AM05 predicts that ordered Si2.5Ge0.5N4 (No. 6) (ε_biax = -2.4% in the (100) plane, all other strains zero) has a harmonic average of the effective mass of holes over crystal directions of 1.039 m₀.
HSE06@PBE predicts that ordered W0.25Mo0.75Se2 (No. 25) has a calculated energy band gap of 1.30 eV.
r2SCAN predicts that Si2GeN4 (No. 1) (+0.5% [010] uniaxial strain) has a lowest zone-center optical phonon frequency (negative if imaginary) of 152.7 cm^-1, an average high-frequency dielectric constant of 4.261 and a long-wavelength index of refraction (isotropic average) of 2.064.
rev-vdW-DF2 predicts that HfSn2S3Se3 (No. 156) has a calculated energy band gap of 0.26 eV.